First-principles data

NpCe₄S₁₀ (I4/m)
functional: DFT-r2SCAN
magnitude of the spin contribution to the neptunium magnetic moment in the presence of SOC: 2.78 Bohr magnetons

Pb₃ZnCa₅ (P6₃/mcm)
functional: DFT-r2SCAN
Ca 3d projected DOS at the Fermi level (states/eV per Ca atom): 0.53
Zn 3d projected DOS at the Fermi level (states/eV per Zn atom): 0.009
Pb 6s projected DOS at the Fermi level (states/eV per Pb atom): 0.012
Pb 6p projected DOS at the Fermi level (states/eV per Pb atom): 1.08

GaZnAu₂Cu (P2₁/m)
functional: DFT-r2SCAN
N(E_F): 0.23 per eV per atom

Pt₂SrO₄ (P-1)
functional: DFT-HSE06
max abs(m) in Pt atomic spheres: 0.42 Bohr magnetons
max abs(m) in O atomic spheres: 0.14 Bohr magnetons